We ran r²SCAN on the boron-zirconium pair (B_Al–Zr_Al) in w-aluminum nitride (net charge +1 e) (remark: such values missed their lab check, which had only other elements) and found that its initial-state Al 2p BE shift vs. pristine bulk (one atom, 2.6 Å from defect center) is 0.59 eV, its initial-state Al 2p BE shift vs. pristine bulk (one atom, 3.4 Å from defect center) is 0.44 eV, its mean Al 2p BE shift vs. defect-free bulk in the initial-state approximation (2 atoms 4.0 Å from the defect centre, lower-valued of 2 groups at this distance) is 0.38 eV, its initial-state ΔEB(Al 2p) w.r.t. perfect crystal (one atom at r = 4.0 Å from defect center, higher-valued of 2 site types at this r) is 0.43 eV and its initial-state Al 2p BE shift vs. pristine bulk (one atom, 4.6 Å from defect center) is 0.30 eV.

We ran r²SCAN on the chlorine-lanthanum pair (Cl_O–La_Al) in α-aluminium oxide [R-3c] (net charge +1 e) (remark: such values missed their lab check, which had only other elements) and found that its initial-state Al 2p BE shift vs. pristine bulk (one atom, 2.5 Å from defect center) is 0.43 eV, its initial-state Al 2p BE shift vs. pristine bulk (one atom, 2.6 Å from defect center) is 0.42 eV and its initial-state Al 2p BE shift vs. pristine bulk (one atom, 3.1 Å from defect center) is 0.49 eV.